the reaction Co(CH3CH(CH3)NCHCNCH(CH3)CH3)(iPr-dad)* → Co(iPr-dad)* + CH3CH(CH3)NCHCNCH(CH3)CH3* on Co/Si-terminated CoSi(100) (iPr-dad: 1,4-diisopropyl-1,4-diazabutadiene) was studied in harmonic transition-state theory on optB88-vdW//rev-vdW-DF2 (remark: the same calculation in rev-vdW-DF2 missed its lab check on barriers; the saddle has no imaginary mode on a rigid slab; close to its periodic image, so may depend on the cell's size; the barrier may be too low, as DFT didn't follow the whole path), where its decadic logarithm of the forward rate coefficient in s⁻¹ at 200 °C equals 4.6, its decadic logarithm of the forward rate coefficient in s⁻¹ at 300 °C equals 6.1, its decadic logarithm of the forward rate coefficient in s⁻¹ at 400 °C equals 7.1 and its log10 k<sub>b</sub> (s⁻¹ per site, unit coverages) at 300 °C equals 0.9.